Calculated properties

Crystal  Symmetry  System  Method  Remark  Heat of solution from its element [eV]
orthorhombic ScGe  Cmcm, orthorhombic  dilute As impurity  r²SCAN  it replaces Ge; with a chemical potential of -0.61 eV for the replaced atom  -1.13